1. MgBeZn<sub>2</sub>S<sub>4</sub> (space group I-42m, No. 121): r2SCAN meta-GGA formation energy -1.19 eV/atom
2. Ta<sub>3</sub>NbW<sub>2</sub>C<sub>3</sub> (space group P3m1, No. 156): HSE06 hybrid DFT formation energy -0.53 eV/atom
3. Zr<sub>3</sub>TaSi<sub>4</sub>C<sub>8</sub> (space group P1, No. 1): optB88-vdW (remark: doubtful: it includes the strain energy of another functional's geometry) formation energy -0.11 eV/atom
4. Zr<sub>4</sub>CoNi (space group I422, No. 97): mBEEF formation energy -0.30 eV/atom
5. Pb<sub>4</sub>Cd<sub>2</sub>Se<sub>5</sub>Te (space group P-3m1, No. 164): PET-OMat-S (machine-learned potential) formation energy -0.50 eV/atom
6. YZn<sub>2</sub>O<sub>6</sub> (space group P-31m, No. 162): TPSS (remark: doubtful: it includes the strain energy of another functional's geometry) formation energy -0.98 eV/atom
7. IrCo2Cu2Al (space group Imm2): DFT-LDA (remark: doubtful: it includes the strain energy of another functional's geometry) formation energy 0.04 eV/atom
8. RbPtO<sub>6</sub>I (space group P312, No. 149): r2SCAN meta-GGA formation energy -0.86 eV/atom